First-principles data

Q: What does PBEsol give for the (010) surface of BiSO3F (P21/m) (7.1 Å film)?
A: The mean distance to the nearest neighbour is 1.775 Å, the distance between the film's outermost nuclei is 5.560 Å and the shortest distance between two atoms is 1.509 Å.

Task: estimate the r2SCAN result for a (010)-oriented surface of Y6ZnSe5 (#12) (slab thickness = 6.1 Å).
Answer: mean distance to the nearest neighbour 2.806 Å, distance between the film's outermost nuclei 4.227 Å and shortest distance between two atoms 2.711 Å